First-principles data

With rev-vdW-DF2//r²SCAN+rVV10, we obtain for the removal of one surface atom as NF3(g) on NbN(100), initially unterminated, after 10.3 N/nm² were exchanged for 3 F each (0.78 nm² cell) (remark: not checked against measurements; a rebuilt layer, which a real surface needn't reach; an upper bound; the slab may be too thin) a removal energy (at the easiest site found, with any ligands taken from the surface) of 13.56 eV.
Calculations on mercury substituting for germanium in argutite (germania) (net spin 2 μB at charge 0 and 1 μB at charge -1) with HISS + one-dimensional multiphonon theory with HSE06 coupling (remark: other routes probably dominate; such values missed their lab check badly, and real capture can be far faster) yield a direct multiphonon capture cross-section at 300 K (hole capture at charge -1) of 1.2e-24 cm².
Calculations on an O atom (bonded to 2 Si of the surface) of reacted SOCl2 (split into Cl2S (with no bond to the surface) and O (on Si)) on Cl-terminated Si(100)-(2×1) (one Cl per dimer atom) (coverage 0.85 per nm²) with HSE06 ΔSCF on r²SCAN+rVV10 geometries (remark: its lab check passed, but had no case like this; other products may be lower) yield a core-level O 1s binding energy (from the vacuum level of the adsorbate-free surface, calibrated to one measured line) of 536.99 eV.
With r²SCAN ΔSCF on r²SCAN+rVV10 geometries, we obtain for a C atom (in a molecule with no bond to the surface; bonded to H, 2 C and Ru; one of 8 alike) of intact adsorbed Ru(EtCp)2 on amorphous Si₃N₄ surface with 4.3 NH₂ and 4.3 NH groups per nm² (coverage 0.86 per nm²) (remark: its lab check passed, but had no case like this; one small patch, and a learned potential made the glass; the surface is metastable, as it has a lower form) a core-level C 1s binding energy (from the vacuum level of the adsorbate-free surface, calibrated to one measured line) of 288.92 eV.